Computed values

When Bi2CoO6 [Pnnm] is calculated with r2SCAN+U, the calculated band gap is 0.00 eV.